DFT results

r²SCAN+rVV10 predicts that Mg2Al2S2Se3 (space group P-3m1) (remark: doubtful: it includes the strain energy of another functional's geometry) has an energy of formation of -1.3 eV per atom.
r²SCAN+rVV10 predicts that a neutral Se vacancy (site 2 of 4) in CrPSe4 (space group P-1) (36-atom cell) has a net spin moment of the cell of 18 μB and a largest spin moment on one atom of 3.070 μB.
GGA-PBEsol predicts that the (110) surface plane of Sn5Te6 (space group C2/m, No. 12) (d_slab = 18.6 Å) has a surface energy of 0.3 J/m².
GGA-PBEsol predicts that the (10-10) surface of Ti4Ir3 (space group P63/m) (12.9 Å film) has a work function of 3.9 eV.
GGA-PBEsol predicts that the (11-20) surface plane of PdAg5Sn2 (space group P3m1, No. 156) (d_slab = 7.7 Å) has a work function of 4.3 eV.
GGA-PBEsol gives the (100) surface plane of ordered Hf0.5Ti1.5P (space group I4mm, No. 107) (d_slab = 5.4 Å) a density of states within about 0.2 eV of the Fermi level of 1.473 states/eV per atom.
DFT-LDA predicts that Ni5Si (space group P-62m) has a density of states within about 0.2 eV of the Fermi level of 1.247 states/eV per atom.
MACE-MPA-0 (machine-learned potential) gives a neutral B interstitial in Sc4Rh2CoPd (space group R-3m) (32-atom cell, from the pure elements) a defect formation energy of 0.9 eV.
HISS predicts that the (110) surface plane of Hf2Ru (space group P4/mmm, No. 123) (d_slab = 9.1 Å) has a theoretical band gap of 0.0 eV.
GGA-PBEsol predicts that the (001) surface plane of Sr2Pb (space group Pnma, No. 62) (d_slab = 5.0 Å) has a surface energy of 0.5 J/m².
r2SCAN meta-GGA gives the (110) surface of Sc4SbBi3 (space group P2/c) (10.6 Å film) a surface energy of 0.8 J/m².
r2SCAN meta-GGA gives Tl at the Sn position in ScCuSnSe2Te (space group Cmcm, No. 63) (on 1 of 6 sublattice sites) a lattice constant a of 3.931 Å, a lattice constant b of 14.05 Å, a lattice constant c of 10.70 Å, a mean distance from the doped site to its 8 nearest neighbours of 3.275 Å and a change in volume per atom of 2.376 %.
HSE12s gives the (010) surface plane of Pd2Au3Sn2 (space group C2/m, No. 12) (d_slab = 7.0 Å) (remark: doubtful: it includes the strain energy of another functional's geometry) a surface energy of 0.9 J/m².
HSE06 hybrid DFT predicts that TiSi3O8 (space group P3m1, No. 156) has a volume of 18 Å³ per atom.
WC gives Se at the Sb position (site 4 of 6) in In2GaSb3 (space group P3m1, No. 156) (on 1 of 18 sublattice sites) a theoretical gap between filled and empty levels of 0.000 eV.
DFT-LDA gives the (10-10) surface plane of B8 AlP (d_slab = 12.4 Å) a work function of 5.7 eV.
HSE06 hybrid DFT gives the (11-20) surface of CaHgI2 (space group R-3m) (19.7 Å film) a theoretical band gap of 3.9 eV.
GGA-PBEsol gives Pt substituting for Pd (4-fold site) in Y2Pd3RhGe4 (space group C222) (1 in 9) (remark: doubtful: it relaxed to a cell whose proportions differ from the given one's by over 8%) a density of states within about 0.4 eV of the Fermi level of 0.473 states/eV per atom.
r2SCAN meta-GGA gives Mn3Ni2 (space group P4/mmm, No. 123) a net moment of 2.6 μB per atom.
HSE06 hybrid DFT gives Zr substituting for Sc in Sc2RuBi (space group P4/mmm) (1 in 16) (remark: doubtful: it includes the strain energy of another functional's geometry) a substitution energy of 0.5 eV.
PBEsol+DMFT gives the (100) surface plane of CrP2 (space group C2/m, No. 12) (d_slab = 3.5 Å) a largest lasting moment of a d shell in the paramagnet of 0.820 μB, a largest instantaneous moment of a d shell of 2.105 μB and a mass enhancement of the quasiparticles of 2.027.
GGA-PBEsol gives Pd2PtSn2 (space group Cmc21) a density of states within about 0.2 eV of the Fermi level of 0.364 states/eV per atom, a shear modulus (Hill average) of 38.53 GPa, a Young's modulus (Hill average) of 105.8 GPa, a Poisson's ratio (Hill average) of 0.373, a longitudinal speed of sound in a polycrystal of 3.933 km/s and a transverse speed of sound in a polycrystal of 1.770 km/s.
r2SCAN meta-GGA gives the (100) surface plane of PtNi8 (space group I4/mmm, No. 139) (d_slab = 11.2 Å) a net moment of 0.7 μB per atom.
PBEsol+D3 gives a neutral missing Sn atom in CsSn2Br5 (space group Fmmm, No. 69) (vs. pure elements, 32 atoms/cell) (remark: doubtful: it includes the strain energy of another functional's geometry) a defect formation energy of 2.8 eV.